## GdK2RbF6 (C2/m, No. 12), recoil-free γ-ray resonance absorption by gadolinium-155
r2SCAN results
isomer shift against a source in SmPd3 (Gd): 0.55 mm/s
quadrupole coupling (Gd): -1.89 mm/s
field gradient Vzz (Gd): -4.30 ×10²¹ V/m²
field gradient's asymmetry (Gd): 0.66

## OsCoGdSi2 (I-4m2, No. 119), recoil-free γ-ray resonance absorption by gadolinium-155
r2SCAN results
isomer shift against a source in SmPd3 (Gd): 0.49 mm/s
quadrupole coupling (Gd): -5.59 mm/s
field gradient Vzz (Gd): -12.7 ×10²¹ V/m²
field gradient's asymmetry (Gd): 0.00

## TaGdNaKO5 (P4/nmm, No. 129), recoil-free γ-ray resonance absorption by gadolinium-155
r2SCAN results
isomer shift against a source in SmPd3 (Gd): 0.60 mm/s
quadrupole coupling (Gd): 1.57 mm/s
field gradient Vzz (Gd): 3.56 ×10²¹ V/m²
field gradient's asymmetry (Gd): 0.00

## ZnGdCsSe3 (Cmcm, No. 63), recoil-free γ-ray resonance absorption by gadolinium-155
r2SCAN+rVV10 results
isomer shift against a source in SmPd3 (Gd): 0.51 mm/s
quadrupole coupling (Gd): 2.53 mm/s
field gradient Vzz (Gd): 5.75 ×10²¹ V/m²
field gradient's asymmetry (Gd): 0.27